DFT results

| formula | symmetry | method | result |
|---|---|---|---|
| ScFeGa | Imma | r2SCAN | colour parameter L* 76; a* coordinate in CIELAB color space 1; b* coordinate in CIELAB colour space 6; C* 6 |
| monoclinic CoNi3Pt | P21/m, no. 11 | r2SCAN | elastic modulus c11 312 GPa; elastic modulus c12 166 GPa; elastic modulus c13 175 GPa; elastic modulus c22 324 GPa; elastic modulus c23 165 GPa; elastic modulus c33 341 GPa |
| Pt2CuZn3 | P-3m1 | r2SCAN | avg. Bader vol. (Pt) 19.1 Å³; avg. Bader vol. (Cu) 12.0 Å³; avg. Bader vol. (Zn) 10.6 Å³ |
| tetragonal WFe3Pt12 | P4/mmm, no. 123 | r2SCAN | formation energy from the elements -0.3 eV/atom |